1. Yb5PtSe4 (I4/m): r2SCAN+rVV10 formation energy -1.98 eV/atom
2. Ra7Ba25O32 (P-6m2): r²SCAN binding energy of a hydrogen-like donor 27.2 meV, orbital radius of a hydrogen-like donor 11.7 Å, static permittivity that screens a point charge 22.4
3. NaLa3GeS3 (I4_132): r²SCAN shear modulus 34 GPa, Young's modulus 85 GPa
4. IrAlSi (F-43m): r²SCAN net magnetic moment 0.00 μB/atom